DFT results

| crystal | symmetry | functional | reflectance (λ = 450 nm) [%] | reflectance (λ = 550 nm) [%] | reflectance (λ = 633 nm) [%] | reflectance (λ = 650 nm) [%] |
|---|---|---|---|---|---|---|
| Ba₃MgGa | Cmcm | r2SCAN+rVV10 | 54 | 61 | 55 | 58 |